crystal & space group & case & method & remark & result & lab value \\
\hline
O6 Pt2 V1 & P2/m, #10 & temperature: 300 & hybrid DFT (HSE06) & without scattering by spins & lattice thermal conductivity along the most conductive direction at 300 K from the Boltzmann transport equation with HSE06 77.76 W m⁻¹ K⁻¹; mean phonon thermal conductivity κph at 300 K for isotopically pure material (Boltzmann transport, HSE06) 39.18 W m⁻¹ K⁻¹; phonon thermal conductivity along a at 300 K from the BTE with HSE06 force constants 23.26 W m⁻¹ K⁻¹; lattice thermal conductivity along the b axis at 300 K from the Boltzmann transport equation with HSE06 77.76 W m⁻¹ K⁻¹; component of the lattice thermal conductivity tensor along c at 300 K (DFT-HSE06, BTE) 15.64 W m⁻¹ K⁻¹ & - \\
Cs1 O8 Ta3 & Cmcm, #63 & temperature: 300 & hybrid DFT (HSE06) & - & lattice thermal conductivity along the most conductive direction at 300 K from the Boltzmann transport equation with HSE06 5.14 W m⁻¹ K⁻¹; mean phonon thermal conductivity κph at 300 K for isotopically pure material (Boltzmann transport, HSE06) 2.80 W m⁻¹ K⁻¹; 4ph share of the total scattering rate of heat-carrying phonons at 300 K (HSE06 phonon BTE) 7.4 %; mean free path above which phonons carry half of the heat at 300 K (Boltzmann transport, HSE06) 12.1 nm; phonon thermal conductivity along a at 300 K from the BTE with HSE06 force constants 5.14 W m⁻¹ K⁻¹; lattice thermal conductivity along the b axis at 300 K from the Boltzmann transport equation with HSE06 0.97 W m⁻¹ K⁻¹ & - \\
Al1 As2 Ge2 Li1 Si5 & P3m1, #156 & temperature: 300 & hybrid DFT (HSE06) & - & lattice thermal conductivity along the most conductive direction at 300 K from the Boltzmann transport equation with HSE06 34.92 W m⁻¹ K⁻¹; mean phonon thermal conductivity κph at 300 K for isotopically pure material (Boltzmann transport, HSE06) 25.85 W m⁻¹ K⁻¹; 4ph share of the total scattering rate of heat-carrying phonons at 300 K (HSE06 phonon BTE) 8.3 %; mean free path above which phonons carry half of the heat at 300 K (Boltzmann transport, HSE06) 92.8 nm; phonon thermal conductivity along a at 300 K from the BTE with HSE06 force constants 34.92 W m⁻¹ K⁻¹; lattice thermal conductivity along the b axis at 300 K from the Boltzmann transport equation with HSE06 34.92 W m⁻¹ K⁻¹ & - \\
Be2 O3 Zn1 & I-4m2, #119 & temperature: 300 & hybrid DFT (HSE06) & - & lattice thermal conductivity along the most conductive direction at 300 K from the Boltzmann transport equation with HSE06 57.52 W m⁻¹ K⁻¹; mean phonon thermal conductivity κph at 300 K for isotopically pure material (Boltzmann transport, HSE06) 51.13 W m⁻¹ K⁻¹; 4ph share of the total scattering rate of heat-carrying phonons at 300 K (HSE06 phonon BTE) 4.0 %; mean free path above which phonons carry half of the heat at 300 K (Boltzmann transport, HSE06) 63.7 nm; phonon thermal conductivity along a at 300 K from the BTE with HSE06 force constants 57.52 W m⁻¹ K⁻¹; lattice thermal conductivity along the b axis at 300 K from the Boltzmann transport equation with HSE06 57.52 W m⁻¹ K⁻¹ & - \\
InGa3N4 & Cm & - & hybrid DFT (HSE06) & - & lattice thermal conductivity along the most conductive direction at 300 K from the Boltzmann transport equation with HSE06 99.20 W m⁻¹ K⁻¹ & - \\
In6 O12 W1 & R-3, #148 & temperature: 300 & hybrid DFT (HSE06) & - & lattice thermal conductivity along the most conductive direction at 300 K from the Boltzmann transport equation with HSE06 3.46 W m⁻¹ K⁻¹; mean phonon thermal conductivity κph at 300 K for isotopically pure material (Boltzmann transport, HSE06) 3.07 W m⁻¹ K⁻¹; 4ph share of the total scattering rate of heat-carrying phonons at 300 K (HSE06 phonon BTE) 6.7 %; mean free path above which phonons carry half of the heat at 300 K (Boltzmann transport, HSE06) 29.5 nm; phonon thermal conductivity along a at 300 K from the BTE with HSE06 force constants 2.88 W m⁻¹ K⁻¹; lattice thermal conductivity along the b axis at 300 K from the Boltzmann transport equation with HSE06 2.88 W m⁻¹ K⁻¹ & - \\
La2 O4 Zn1 & Pnma, #62 & - & hybrid DFT (HSE06) & - & lattice thermal conductivity along the most conductive direction at 300 K from the Boltzmann transport equation with HSE06 4.35 W m⁻¹ K⁻¹ & - \\
BCT-zinc oxide & - & temperature: 300 & hybrid DFT (HSE06) & - & lattice thermal conductivity along the most conductive direction at 300 K from the Boltzmann transport equation with HSE06 36.81 W m⁻¹ K⁻¹; mean phonon thermal conductivity κph at 300 K for isotopically pure material (Boltzmann transport, HSE06) 35.19 W m⁻¹ K⁻¹; 4ph share of the total scattering rate of heat-carrying phonons at 300 K (HSE06 phonon BTE) 10.7 %; mean free path above which phonons carry half of the heat at 300 K (Boltzmann transport, HSE06) 152.0 nm; phonon thermal conductivity along a at 300 K from the BTE with HSE06 force constants 30.95 W m⁻¹ K⁻¹; lattice thermal conductivity along the b axis at 300 K from the Boltzmann transport equation with HSE06 30.95 W m⁻¹ K⁻¹ & ZnO (wurtzite, P63mc): thermal conductivity = 60 W/(m K) (in the basal plane) \\
Cs2SrSiS4 & P21/c & temperature: 300 & hybrid DFT (HSE06) & - & lattice thermal conductivity along the most conductive direction at 300 K from the Boltzmann transport equation with HSE06 0.45 W m⁻¹ K⁻¹; mean phonon thermal conductivity κph at 300 K for isotopically pure material (Boltzmann transport, HSE06) 0.38 W m⁻¹ K⁻¹; 4ph share of the total scattering rate of heat-carrying phonons at 300 K (HSE06 phonon BTE) 13.2 %; mean free path above which phonons carry half of the heat at 300 K (Boltzmann transport, HSE06) 7.5 nm; phonon thermal conductivity along a at 300 K from the BTE with HSE06 force constants 0.33 W m⁻¹ K⁻¹; lattice thermal conductivity along the b axis at 300 K from the Boltzmann transport equation with HSE06 0.36 W m⁻¹ K⁻¹ & - \\
ordered Cs1.5K0.5HfO3 & P63/mcm, #193 & - & hybrid DFT (HSE06) & - & lattice thermal conductivity along the most conductive direction at 300 K from the Boltzmann transport equation with HSE06 3.29 W m⁻¹ K⁻¹ & - \\
Ga2OF4 & P21/c & temperature: 300 & hybrid DFT (HSE06) & - & lattice thermal conductivity along the most conductive direction at 300 K from the Boltzmann transport equation with HSE06 4.83 W m⁻¹ K⁻¹; mean phonon thermal conductivity κph at 300 K for isotopically pure material (Boltzmann transport, HSE06) 3.81 W m⁻¹ K⁻¹; 4ph share of the total scattering rate of heat-carrying phonons at 300 K (HSE06 phonon BTE) 12.0 %; mean free path above which phonons carry half of the heat at 300 K (Boltzmann transport, HSE06) 20.3 nm; phonon thermal conductivity along a at 300 K from the BTE with HSE06 force constants 2.67 W m⁻¹ K⁻¹; lattice thermal conductivity along the b axis at 300 K from the Boltzmann transport equation with HSE06 4.04 W m⁻¹ K⁻¹ & - \\
nickel dichromate & P21, #4 & temperature: 300 & hybrid DFT (HSE06) & without scattering by spins & lattice thermal conductivity along the most conductive direction at 300 K from the Boltzmann transport equation with HSE06 1.71 W m⁻¹ K⁻¹; mean phonon thermal conductivity κph at 300 K for isotopically pure material (Boltzmann transport, HSE06) 1.38 W m⁻¹ K⁻¹; phonon thermal conductivity along a at 300 K from the BTE with HSE06 force constants 1.66 W m⁻¹ K⁻¹; lattice thermal conductivity along the b axis at 300 K from the Boltzmann transport equation with HSE06 1.13 W m⁻¹ K⁻¹; component of the lattice thermal conductivity tensor along c at 300 K (DFT-HSE06, BTE) 1.42 W m⁻¹ K⁻¹ & - \\
Li2GeV2O8 & P-4 & temperature: 300 & hybrid DFT (HSE06) & - & lattice thermal conductivity along the most conductive direction at 300 K from the Boltzmann transport equation with HSE06 2.25 W m⁻¹ K⁻¹; mean phonon thermal conductivity κph at 300 K for isotopically pure material (Boltzmann transport, HSE06) 2.17 W m⁻¹ K⁻¹; 4ph share of the total scattering rate of heat-carrying phonons at 300 K (HSE06 phonon BTE) 21.5 %; mean free path above which phonons carry half of the heat at 300 K (Boltzmann transport, HSE06) 9.5 nm; phonon thermal conductivity along a at 300 K from the BTE with HSE06 force constants 2.25 W m⁻¹ K⁻¹; lattice thermal conductivity along the b axis at 300 K from the Boltzmann transport equation with HSE06 2.25 W m⁻¹ K⁻¹ & - \\
rutile tin dioxide & P42/mnm, #136 & temperature: 300 & hybrid DFT (HSE06) & - & lattice thermal conductivity along the most conductive direction at 300 K from the Boltzmann transport equation with HSE06 61.29 W m⁻¹ K⁻¹; mean phonon thermal conductivity κph at 300 K for isotopically pure material (Boltzmann transport, HSE06) 49.54 W m⁻¹ K⁻¹; 4ph share of the total scattering rate of heat-carrying phonons at 300 K (HSE06 phonon BTE) 3.3 %; mean free path above which phonons carry half of the heat at 300 K (Boltzmann transport, HSE06) 83.6 nm; phonon thermal conductivity along a at 300 K from the BTE with HSE06 force constants 39.72 W m⁻¹ K⁻¹; lattice thermal conductivity along the b axis at 300 K from the Boltzmann transport equation with HSE06 39.72 W m⁻¹ K⁻¹ & thermal conductivity = 55 W/(m K) (rutile, in the basal plane) \\
CrVO4-type indium vanadate & - & temperature: 300 & hybrid DFT (HSE06) & - & lattice thermal conductivity along the most conductive direction at 300 K from the Boltzmann transport equation with HSE06 14.36 W m⁻¹ K⁻¹; mean phonon thermal conductivity κph at 300 K for isotopically pure material (Boltzmann transport, HSE06) 11.30 W m⁻¹ K⁻¹; 4ph share of the total scattering rate of heat-carrying phonons at 300 K (HSE06 phonon BTE) 6.2 %; mean free path above which phonons carry half of the heat at 300 K (Boltzmann transport, HSE06) 77.6 nm; phonon thermal conductivity along a at 300 K from the BTE with HSE06 force constants 14.36 W m⁻¹ K⁻¹; lattice thermal conductivity along the b axis at 300 K from the Boltzmann transport equation with HSE06 8.92 W m⁻¹ K⁻¹ & - \\
ordered InAs0.5P0.5 & P-4m2, #115 & temperature: 300 & hybrid DFT (HSE06) & - & lattice thermal conductivity along the most conductive direction at 300 K from the Boltzmann transport equation with HSE06 48.51 W m⁻¹ K⁻¹; mean phonon thermal conductivity κph at 300 K for isotopically pure material (Boltzmann transport, HSE06) 47.64 W m⁻¹ K⁻¹; 4ph share of the total scattering rate of heat-carrying phonons at 300 K (HSE06 phonon BTE) 28.0 %; mean free path above which phonons carry half of the heat at 300 K (Boltzmann transport, HSE06) 1430.4 nm; phonon thermal conductivity along a at 300 K from the BTE with HSE06 force constants 48.51 W m⁻¹ K⁻¹; lattice thermal conductivity along the b axis at 300 K from the Boltzmann transport equation with HSE06 48.51 W m⁻¹ K⁻¹ & - \\
Ac1 Al2 La1 O6 & P4/mmm, #123 & temperature: 300 & hybrid DFT (HSE06) & - & lattice thermal conductivity along the most conductive direction at 300 K from the Boltzmann transport equation with HSE06 11.01 W m⁻¹ K⁻¹; mean phonon thermal conductivity κph at 300 K for isotopically pure material (Boltzmann transport, HSE06) 10.52 W m⁻¹ K⁻¹; 4ph share of the total scattering rate of heat-carrying phonons at 300 K (HSE06 phonon BTE) 9.0 %; mean free path above which phonons carry half of the heat at 300 K (Boltzmann transport, HSE06) 4.7 nm; phonon thermal conductivity along a at 300 K from the BTE with HSE06 force constants 10.24 W m⁻¹ K⁻¹; lattice thermal conductivity along the b axis at 300 K from the Boltzmann transport equation with HSE06 10.24 W m⁻¹ K⁻¹ & - \\
F4 Fe1 Mg1 & Cmmm, #65 & temperature: 300 & hybrid DFT (HSE06) & without scattering by spins & lattice thermal conductivity along the most conductive direction at 300 K from the Boltzmann transport equation with HSE06 11.30 W m⁻¹ K⁻¹; mean phonon thermal conductivity κph at 300 K for isotopically pure material (Boltzmann transport, HSE06) 9.03 W m⁻¹ K⁻¹; phonon thermal conductivity along a at 300 K from the BTE with HSE06 force constants 7.34 W m⁻¹ K⁻¹; lattice thermal conductivity along the b axis at 300 K from the Boltzmann transport equation with HSE06 8.35 W m⁻¹ K⁻¹; component of the lattice thermal conductivity tensor along c at 300 K (DFT-HSE06, BTE) 11.30 W m⁻¹ K⁻¹ & - \\
Br2 Ni1 Pt1 S2 & P-3m1, #164 & temperature: 300 & HSE06+D3 & without scattering by spins & lattice thermal conductivity along the most conductive direction at 300 K from the Boltzmann transport equation with HSE06 44.46 W m⁻¹ K⁻¹; mean phonon thermal conductivity κph at 300 K for isotopically pure material (Boltzmann transport, HSE06) 30.66 W m⁻¹ K⁻¹; phonon thermal conductivity along a at 300 K from the BTE with HSE06 force constants 44.46 W m⁻¹ K⁻¹; lattice thermal conductivity along the b axis at 300 K from the Boltzmann transport equation with HSE06 44.46 W m⁻¹ K⁻¹; component of the lattice thermal conductivity tensor along c at 300 K (DFT-HSE06, BTE) 0.63 W m⁻¹ K⁻¹ & - \\
Al2Ta6O11 & P-3m1 & temperature: 300 & hybrid DFT (HSE06) & - & lattice thermal conductivity along the most conductive direction at 300 K from the Boltzmann transport equation with HSE06 30.56 W m⁻¹ K⁻¹; mean phonon thermal conductivity κph at 300 K for isotopically pure material (Boltzmann transport, HSE06) 26.47 W m⁻¹ K⁻¹; 4ph share of the total scattering rate of heat-carrying phonons at 300 K (HSE06 phonon BTE) 1.6 %; mean free path above which phonons carry half of the heat at 300 K (Boltzmann transport, HSE06) 207.3 nm; phonon thermal conductivity along a at 300 K from the BTE with HSE06 force constants 30.56 W m⁻¹ K⁻¹; lattice thermal conductivity along the b axis at 300 K from the Boltzmann transport equation with HSE06 30.56 W m⁻¹ K⁻¹ & - \\
Cs4KSiBiAs2 & P21/m & temperature: 300 & hybrid DFT (HSE06) & - & lattice thermal conductivity along the most conductive direction at 300 K from the Boltzmann transport equation with HSE06 0.26 W m⁻¹ K⁻¹; mean phonon thermal conductivity κph at 300 K for isotopically pure material (Boltzmann transport, HSE06) 0.20 W m⁻¹ K⁻¹; 4ph share of the total scattering rate of heat-carrying phonons at 300 K (HSE06 phonon BTE) 25.3 %; mean free path above which phonons carry half of the heat at 300 K (Boltzmann transport, HSE06) 4.4 nm; phonon thermal conductivity along a at 300 K from the BTE with HSE06 force constants 0.14 W m⁻¹ K⁻¹; lattice thermal conductivity along the b axis at 300 K from the Boltzmann transport equation with HSE06 0.26 W m⁻¹ K⁻¹ & - \\
spinel magnesium gallate & - & temperature: 300 & hybrid DFT (HSE06) & - & lattice thermal conductivity along the most conductive direction at 300 K from the Boltzmann transport equation with HSE06 22.40 W m⁻¹ K⁻¹; mean phonon thermal conductivity κph at 300 K for isotopically pure material (Boltzmann transport, HSE06) 22.66 W m⁻¹ K⁻¹; 4ph share of the total scattering rate of heat-carrying phonons at 300 K (HSE06 phonon BTE) 2.9 %; mean free path above which phonons carry half of the heat at 300 K (Boltzmann transport, HSE06) 151.4 nm; phonon thermal conductivity along a at 300 K from the BTE with HSE06 force constants 22.40 W m⁻¹ K⁻¹; lattice thermal conductivity along the b axis at 300 K from the Boltzmann transport equation with HSE06 22.40 W m⁻¹ K⁻¹ & thermal conductivity = 16.26 W/(m K) (spinel, single crystal, 298 K) \\
ordered In0.2Al0.8N & I-4m2, #119 & temperature: 300 & hybrid DFT (HSE06) & - & lattice thermal conductivity along the most conductive direction at 300 K from the Boltzmann transport equation with HSE06 130.66 W m⁻¹ K⁻¹; mean phonon thermal conductivity κph at 300 K for isotopically pure material (Boltzmann transport, HSE06) 101.61 W m⁻¹ K⁻¹; 4ph share of the total scattering rate of heat-carrying phonons at 300 K (HSE06 phonon BTE) 3.0 %; mean free path above which phonons carry half of the heat at 300 K (Boltzmann transport, HSE06) 129.0 nm; phonon thermal conductivity along a at 300 K from the BTE with HSE06 force constants 130.66 W m⁻¹ K⁻¹; lattice thermal conductivity along the b axis at 300 K from the Boltzmann transport equation with HSE06 130.66 W m⁻¹ K⁻¹ & - \\
K2CoV2O7 & P-421m & temperature: 300 & hybrid DFT (HSE06) & without scattering by spins & lattice thermal conductivity along the most conductive direction at 300 K from the Boltzmann transport equation with HSE06 1.24 W m⁻¹ K⁻¹; mean phonon thermal conductivity κph at 300 K for isotopically pure material (Boltzmann transport, HSE06) 1.03 W m⁻¹ K⁻¹; phonon thermal conductivity along a at 300 K from the BTE with HSE06 force constants 1.24 W m⁻¹ K⁻¹; lattice thermal conductivity along the b axis at 300 K from the Boltzmann transport equation with HSE06 1.24 W m⁻¹ K⁻¹; component of the lattice thermal conductivity tensor along c at 300 K (DFT-HSE06, BTE) 0.60 W m⁻¹ K⁻¹ & - \\